Computed values

Compound & Space group & Case & Theory & Work function [eV] \\
\hline
Ga$_{2}$MnNi$_{3}$(10$\bar{1}$0) slab & P$\bar{3}$m1, no. 164 & 10.5 Å thick film & DFT-LDA & 4.86 \\
IrKS$_{2}$(11$\bar{2}$0) slab & R$\bar{3}$m, no. 166 & 5.6 Å thick film & DFT-LDA & 3.64 \\
AlNi$_{4}$Zn(100) slab & C2/m, no. 12 & 3.8 Å thick film & DFT-LDA & 4.54 \\
CaNiIn4 & Cmcm & (110) surface, 4.2 Å film & DFT (r2SCAN) & 3.93 \\